Task: estimate the r²SCAN+rVV10 result for the reaction Si-O + HF → Si-F + H-O of one molecule with one Si-O bond in OSG network (SiCOH) of composition Si22C22O33H66 with as many CH3 groups as silicon atoms (in the TS for cleavage of one 1.64 Å bond selected for a low saddle-point energy, between the attacked Si (bonded to 2 O, 2 C) and the leaving O (bonded to 2 Si, bond angle 137°)) (remark: the glass is a bond-switching model; the highest of 2 saddles).
Answer: imaginary wavenumber with the rest of the glass held still 162 cm-1, distance from the attacked Si to the leaving O 1.80 Å, distance from the attacked Si to the molecule's F 2.00 Å, distance from the molecule's F to the transferred H 1.41 Å and distance from the leaving O to the transferred H 1.04 Å

Task: estimate the rev-vdW-DF2//r²SCAN+rVV10 result for the reaction [C5H13O2Si]* + Ru(dmbd)(CO)3 → [C5H13O2Si]Ru(dmbd)(CO)2* + CO (Ru(dmbd)(CO)3 = tricarbonyl(2,3-dimethylbutadiene)ruthenium) at a full inhibitor layer of trimethoxy(propyl)silane (bound by Si(nPr)(OMe)3 + H* → SiC5H13O2* + CH4O; 2.8 per nm²), less one molecule per cell, on a-SiO2 with an OH site density of 4.1 sites/nm² (1.45 nm² supercell) (remark: not checked against measurements; one patch of a glass that a learned potential made; the slab has a lower form).
Answer: reaction energy (from the separated reactants to the adsorbed products) 1.07 eV and reaction energy (from the separated reactants to the separated products) 1.20 eV

Q: What does CCSD(T)//ωB97X-D3(BJ) give for the dissociative (e,2e) reaction of gas-phase SiOClBr leading to neutral SiOBr and the Cl⁺ ion (remark: not checked against measurements)?
A: The thermochemical threshold energy at 0 K is 17.14 eV.

Task: estimate the ωB97X-D3(BJ) result for the gas-phase reaction MoOF4 + SiCl(OSiH3)3 → MoOClF3 + SiF(OSiH3)3 (second reactant: a molecular model of a chloride; surface modeled: silica).
Answer: reaction entropy at 298 K and 1 bar -6.8 J/(mol K) and zero-point contribution to the reaction enthalpy 1.5 kJ/mol

Task: estimate the r²SCAN with semicore states result for an O atom (bonded to 1 In, 2 Ga and 1 Zn at 1.93 to 2.24 Å) in amorphous In-Ga-Zn-O (In:Ga:Zn = 1:3:2) (defect-free, melt-quenched sample 3) (remark: such values missed their lab check; a learned potential made the glass; the sign means little, as η is near 1).
Answer: quadrupole coupling C_Q of ¹⁷O -2.53 MHz

Q: What does HSE06 at r²SCAN's lattice give for the hydrogen–gallium complex (H_{i}–Ga_{Ge}) in rutile germanium dioxide (charge 0, C1 symmetry, local vibrational mode: the highest of 3, mainly a stretch of O-H)?
A: The harmonic wavenumber is 3470 cm-1.

Task: estimate the optB88-vdW//rev-vdW-DF2 result for SiO* + * → O* + Si* on Mo(321), with * a surface site (remark: not checked against measurements).
Answer: reaction energy (each species adsorbed separately) -0.43 eV

Q: What does LAK on r²SCAN geometries give for an In atom (neighbours O at 2.12, 2.13, 2.15, 2.18, 2.29 and 2.31 Å; nearest metal In at 3.11 Å; 2.67 Å from the defect) at interstitial H (charge +1; as a hydroxyl; nearest metals In at 2.6 Å, In at 2.7 Å, In at 2.8 Å, Ga at 3.0 Å and In at 3.2 Å) in amorphous In-Ga-Zn-O (In:Ga:Zn = 10:1:1) (remark: such values missed their lab check, which had only other elements; a learned potential made the glass)?
A: The quadrupole coupling C_Q of ¹¹⁵In is -72 MHz and the field-gradient asymmetry η is 0.72.

Q: What does ωB97M-V//ωB97X-D3(BJ) give for the gas-phase dissociation Ta(OMe)5 → Ta(OMe)4 + OCH3 (remark: not checked against measurements)?
A: The bond dissociation energy at 0 K is 4.39 eV.

Q: What does r²SCAN+rVV10 give for rs-AlN with 8.33 cation% Mg and 8.33 cation% Hf (relaxed lattice parameters and positions (zero stress), one Al40Mg4Hf4N48 SQS, no configurational averaging) (remark: not checked against measurements)?
A: The lattice constant a is 4.118 Å.

Task: estimate the LAK on r²SCAN geometries result for a Ga atom (bonded to 5 O at 1.87 to 2.15 Å) in amorphous In-Ga-Zn oxide (In:Ga:Zn = 1:4:1) (defect-free, quenched sample 1) (remark: such values missed their lab check; a learned potential made the glass).
Answer: quadrupole coupling C_Q of ⁷¹Ga 14.7 MHz

Task: estimate the transition-state theory with Eckart tunneling on r²SCAN-D4//ωB97X-D3(BJ) result for the gas-phase ligand exchange Cu(iPr-amd) + AlH(CH3)2 → CuH + Al(iPr-amd)(CH3)2 (iPr-amd: N,N'-diisopropylacetamidinate) (remark: not checked against measurements; in ωB97M-V at 300 °C it's limited by collisions, so only an upper bound; overstated, as the saddle lies below the reactants).
Answer: log10 of the rate constant in cm³ molecule⁻¹ s⁻¹ (100 °C, high-pressure limit) -9.5, log10 of the rate constant in cm³ molecule⁻¹ s⁻¹ (200 °C, high-pressure limit) -9.4, log10 of the rate constant in cm³ molecule⁻¹ s⁻¹ (300 °C, high-pressure limit) -9.4 and log10 of the rate constant in cm³ molecule⁻¹ s⁻¹ (400 °C, high-pressure limit) -9.4

Q: What does ωB97X-D3(BJ) give for gaseous IrOI2⁺ (singlet, cation of: diiodooxoiridium) (remark: a ground state's spin is unsure)?
A: The Hirshfeld charge on the Ir atom is 0.44 e, the Hirshfeld charge on the O atom is -0.03 e and the Hirshfeld charge on each I atom is 0.29 e.

Task: estimate the HSE06 on r²SCAN geometries result for an O atom (bonded to 1 Ga and 2 Zn; 3.27 Å from the defect) at an O vacancy holding one H (charge -1; as H on metal; the missing O was bonded to 1 In and 3 Zn; nearest metals Zn at 1.7 Å, In at 2.0 Å, Zn at 2.3 Å, Zn at 3.1 Å and Zn at 3.2 Å) in amorphous InGaZnO4 with a low mass density of 4.75 g cm⁻³ (remark: such values missed their lab check; a learned potential made the glass; it may ionize in a larger cell; metals trap two of the electrons, and in HSE06 such forms are almost never as stable as charge +1).
Answer: quadrupole coupling C_Q of ¹⁷O 4.86 MHz

Q: What does r²SCAN+rVV10//rev-vdW-DF2 give for the reaction Ru(cyclo[C(C(CH3)2)CHCHC(CH3)CHCH])* → Ru* + cyclo[C(C(CH3)2)CHCHC(CH3)CHCH]* on Ru(10-11) (remark: the same calculation in rev-vdW-DF2 missed its lab check)?
A: The activation barrier from the adsorbed reactant is 1.30 eV.

Task: estimate the one-shot HSE06 on r²SCAN+rVV10 orbitals and geometries result for a free-standing (011) film of 12 cation layers cut from polar orthorhombic (Pca21) HfO2 (polar axis c, with 1 × (OH⁻ added on the positive face and H⁺ added on the negative face) per 37 Å² cell) (remark: not checked against measurements; sensitive to the arrangement of H; the k-mesh can miss a band edge).
Answer: ionisation energy (polarization's positive face) 7.72 eV, ionisation energy (polarization's negative face) 6.23 eV, electron affinity (polarization's positive face) 2.72 eV, electron affinity (polarization's negative face) 1.23 eV and calculated band gap (counting any surface states) 5.00 eV

Task: estimate the PBEsol ΔSCF on HSE06 geometries result for an O atom (bonded to 3 Zr at 2.09 to 2.20 Å; 3.2 Å from the defect's centre; 2.5 Å into the amorphous ZrO2 from the interface) at an O vacancy (charge +2; 0.3 Å into the amorphous Al2O3 from the interface) in a stack of amorphous ZrO2 on amorphous Al2O3 (remark: atoms' shifts narrowly missed their lab check; one small model of the interface; includes a wider rearrangement of the stack; atoms move off their sites; the defect has rebonded away from its first site).
Answer: final-state (screening) part of the O 1s shift (relative to the mean line inside the amorphous ZrO2 without the defect) 0.00 eV

Q: What does binary-encounter-Bethe (BEB) theory on Hartree-Fock orbitals with an ωB97M-V threshold give for gaseous MoF(OH) (name: fluoro(hydroxo)molybdenum) (remark: not checked against measurements; Hartree-Fock's electronic state may differ from DFT's)?
A: The total electron-impact ionization cross section at 10 eV is 0.184 Å², the total electron-impact ionization cross section at 12 eV is 0.454 Å², the total electron-impact ionization cross section at 15 eV is 1.09 Å², the total electron-impact ionization cross section at 20 eV is 2.50 Å², the total electron-impact ionization cross section at 30 eV is 4.68 Å² and the total electron-impact ionization cross section at 50 eV is 6.58 Å².

Task: estimate the HSE06//r²SCAN+rVV10 result for initially bare β-Si3N4(10-10), after replacing 2.3 N per nm² by 3 F each (1.32 nm² cell) (remark: a rebuilt layer, which a real surface needn't reach).
Answer: highest occupied level of the slab's upper half (relative to vacuum) -8.04 eV and lowest unoccupied level of the slab's upper half (relative to vacuum) -2.77 eV

Q: What does DD-PBE0 on HSE06 geometries give for a germanium interstitial defect (Ge_{i}) in diamond cubic silicon (Fd-3m) (charge +1, spin 1/2, about C3v symmetry, nucleus: Ge with 7 Si at 2.46 to 2.71 Å, part of the defect and with the most spin) (remark: this charge is never the stable one; probably depends on the cell's size)?
A: The net spin on the atom (in its Voronoi cell) is 0.152 electrons.

Task: estimate the transition-state theory on r²SCAN+rVV10 result for the reaction Si-OH + H2O → Si-OH + H2O of one molecule with one Si-OH bond in a-SiO2 (1 OH per 6 Si, Si36O75H6 supercell) (reaction at Si in 4-fold O coordination, cleaving a representative 1.61 Å bond to O that links 1 H and 1 Si at an angle of 127°) (remark: not checked against measurements; the glass is a bond-switching model; no tunnelling or back reaction).
Answer: log10 of the prefactor in s⁻¹ (including the zero-point term, 25 °C) 12.4, log10 of the rate constant in s⁻¹ (once the molecule is beside the bond, 400 °C) 0.5, log10 of the rate per bond in s⁻¹ (in equilibrium with the gas at 1 bar, 400 °C) -2.3, log10 of the prefactor in s⁻¹ (including the zero-point term, 400 °C) 11.7, log10 of the rate constant in s⁻¹ (once the molecule is beside the bond, 900 °C) 5.0 and log10 of the rate per bond in s⁻¹ (in equilibrium with the gas at 1 bar, 900 °C) 0.9

Q: What does r²SCAN+rVV10 give for TiI4 adsorbed on bare Co(0001) (coverage 1.19 per nm², intact) (remark: partly dissociated, with a bond stretched by over 18%)?
A: The shortest bond from adsorbate I to surface Co is 2.63 Å, the shortest bond from adsorbate Ti to surface Co is 2.20 Å and the largest change in I-Ti bond length on adsorption is 0.481 Å.

Q: What does a mean-field microkinetic model on optB88-vdW//rev-vdW-DF2 (worse than guessing on published processes) give for thermal ALD of NiAl on Al/Ni-terminated NiAl(110) from Ni(iPr-dad)2, then AlH(CH3)2 (doses: 10 Pa for 2 s then 100 Pa for 10 s, with 5 s purges, iPr-dad: 1,4-diisopropyl-1,4-diazabutadiene) (remark: this model missed its lab check; the model has no sink for the precursor's carbon, so any that stays limits growth; saturation is unsure, as dense layers rebuild the surface; the cycles deposit an excess of the co-reactant's metal, with solid AlN favoured; the co-reactant alone keeps depositing its own metal)?
A: The net Al growth per cycle (300 °C) is 20 atoms/nm² and the net Ni growth per cycle (300 °C) is 0.00 atoms/nm².

Task: estimate the r²SCAN+rVV10 result for NH3(ads) on bare cubic-phase TaN(100), distorted (molecular adsorbate, areal density 0.65 nm⁻²) (remark: the thin slab distorts; the surface is metastable, as it has a lower form).
Answer: shortest bond from adsorbate N to surface Ta 2.27 Å and largest change in N-H bond length on adsorption 0.005 Å